DFT results

According to DFT-PBE, VNiSi [F$\bar{4}$3m] has a calculated band gap of 0.00 eV.
At the SevenNet-0+D3(BJ) (machine-learned potential) level, the (0001) surface of corundum-type In2O3 [R-3c] (7.3 Å film) shows a surface energy of 1.23 J/m².